* a-La₂O₃/a-SiO₂ stack, O atom (bonded to 2 Si at 1.63 Å with an angle of 155°; 1.0 Å into the amorphous SiO2 from the interface) in a stack: HSE06 (remark: one small model of the interface) intrinsic-atomic-orbital (IAO) charge of O (ground state) -0.93 e
* non-crystalline HfO₂ with 6.7 surface OH groups per square nanometer, reaction O-H* + HfCp(NMe2)3 → O-Hf(C5H5)(NMe2)2* + HNMe2 (HfCp(NMe2)3 = (cyclopentadienyl)tris(dimethylamido)hafnium) at a full inhibitor layer of benzenethiol (bound by PhSH + OH* → C6H5S* + H2O; 4.2 per nm²), less one molecule per cell,, 1.19 nm² cell, gas at 10 Pa: transition-state theory on rev-vdW-DF2//r²SCAN+rVV10 (remark: not checked against measurements; a surface atom is drawn up, over an unknown barrier; from a constrained structure, not a true saddle; one patch of a glass that a learned potential made; the true top may be higher; with estimated vibrations) log10 of the net rate per site in s⁻¹, ignoring competing reactions (150 °C) -10.7, log10 of the net rate per site in s⁻¹, ignoring competing reactions (250 °C) -10.0, log10 of the net rate per site in s⁻¹, ignoring competing reactions (350 °C) -9.5
* octafluorocyclobutane adsorbed on bare Ge(100), with buckled dimers (p(2×2)), coverage 0.78 per nm², intact: r²SCAN+rVV10 deformation energy of the surface 0.00 eV, deformation energy of the adsorbate 0.01 eV, interaction energy of the deformed adsorbate and surface -0.43 eV, nonlocal dispersion term of the adsorption energy -0.31 eV
* Si(100)-(2×1), with one OH and one H on each dimer, and every OH on the same side of the row, reaction O-H* + O-AlCl2* → (O)2AlCl* + HCl (later ligand exchange; following O-H* + AlCl3 → O-AlCl2* + HCl; the grafted Al is bonded to one O and one OH of the surface), 1.18 nm² cell: transition-state theory on ωB97M-V//r²SCAN+rVV10 (remark: r2SCAN+rVV10 missed its lab check on barriers; the products lie above the transition state) log10 of the rate constant of crossing the barrier in s⁻¹ (100 °C) -1.0, log10 of the rate constant of crossing the barrier in s⁻¹ (200 °C) 1.9, log10 of the rate constant of crossing the barrier in s⁻¹ (300 °C) 3.8, log10 of the rate constant of crossing the barrier in s⁻¹ (400 °C) 5.2
* layered hexagonal (held flat) ZnO with Be on 25% of the cation sites, stress-free, one quasi-random Zn36Be12O48 cell: PBEsol (remark: not checked against measurements) lattice constant a 3.212 Å, lattice constant c 4.656 Å
* initially clean Al(111) after adsorption of 7.3 S atoms per nm², reaction 1/2 S2(g) → S(surface), 0.83 nm² cell: rev-vdW-DF2//r²SCAN+rVV10 (remark: r2SCAN+rVV10 missed its lab check; a rebuilt layer, which a real surface needn't reach) mean reaction energy (from zero up to this coverage) -2.50 eV, mean reaction energy (from 4.8 per nm² up to this coverage) -2.53 eV
* wz-Al₀.₆₇Sc₀.₃₃N with a cation-site La concentration of 8.33%, (0001) film at 0% biaxial strain, one quasi-random Al28Sc16La4N48 cell, uniform polarization reversal through the layered hexagonal structure: PBEsol (remark: not checked against measurements) switching barrier 263.5 meV per formula unit, energy of the reversed state relative to the start, with the dopants left in place 10.7 meV per formula unit, spontaneous polarization (half the charge switched along c) 102.6 μC/cm²
* Si₀.₅Ge₀.₅(100)-(2×1):H surface (one H on each dimer atom) with 19.6 O per nm² then adsorbed, reaction O(g) → O(surface), 1.23 nm² cell: rev-vdW-DF2//r²SCAN+rVV10 (remark: r2SCAN+rVV10 missed its lab check on metals; a rebuilt layer, which a real surface needn't reach; one random arrangement of the alloy) mean reaction energy (from zero up to this coverage) -6.69 eV
* bare Ru(0001) surface, C atom (in C3H7Cl2Si; bonded to 2 H and 2 C) of reacted Si(nPr)Cl3 (split into C3H7Cl2Si (on Ru) and Cl (on Ru)), coverage 0.99 per nm²: RPBE ΔSCF on r²SCAN+rVV10 geometries (remark: not checked against measurements; other products may be lower) core-level C 1s binding-energy shift (relative to C bonded to 2 H and 2 C in gaseous Si(nPr)Cl3, after adding the adsorbate-free surface's work function) -1.52 eV
* gas-phase ion-pair formation e⁻ + Ge(OH)(acac) → Ge(acac)⁺ + OH⁻ + e⁻, acac: acetylacetonato: PBE0-D3(BJ)//ωB97X-D3(BJ) (remark: not checked against measurements) thermochemical threshold energy at 0 K 8.16 eV
* p(2×2)-O/Ir(111) (0.25 ML, fcc hollow), O atom (bonded to N) of intact adsorbed NO, coverage 0.98 per nm²: r²SCAN ΔSCF on r²SCAN+rVV10 geometries core-level O 1s binding energy (from the Fermi level, calibrated to one measured line) 532.77 eV
* N2O adsorbed on bare CoSi2(111), ending in a Si-Co-Si trilayer, coverage 0.91 per nm², reacted: split into N2 (on Co) and O (on Si), 1 N-O bond opened: rev-vdW-DF2 (remark: not checked against measurements; other products may be lower) reactive adsorption energy from the gas (negative if exothermic) -3.18 eV